Simulation summary

Compound & Symmetry & Case & Theory & Remark & Surface energy [J/m²] \\
\hline
BaCd(110) surface & No. 221 & slab thickness = 11.7 Å & PET-MAD-S 1.6 (machine-learned potential) & - & 0.43 \\
MgVO3 & Cmcm & (010) surface, 10.1 Å film & DFT-LDA & doubtful: it includes the strain energy of another functional's geometry & 0.90 \\